Crystal & System & Method & E$_{k}$ of MoCl normal to the surface (t = 15.98 fs) [eV] & E$_{k}$ of MoCl normal to the surface (t = 33.83 fs) [eV] & E$_{k}$ of MoCl normal to the surface (t = 54.13 fs) [eV] & E$_{k}$ of MoCl normal to the surface (t = 77.26 fs) [eV] & E$_{k}$ of MoCl normal to the surface (t = 102.59 fs) [eV] & E$_{k}$ of MoCl normal to the surface (t = 137.41 fs) [eV] \\
\hline
molybdenum (100) (clean starting surface, added chlorine coverage 2.5 nm⁻²) & recoil ejection of MoCl from the surface, kick along the outward normal to the group MoCl as a whole with ligands that it shared with its neighbours, which has 9 Mo-Mo and 1 Cl-Mo bonds to the surface and whose Mo lies 2.12 Å below the highest atom, 0.79 nm² cell at 0 K, one trajectory after a recoil of 8.093 eV & r2SCAN molecular dynamics & 6.75 & 4.95 & 3.63 & 2.64 & 1.92 & 1.26 \\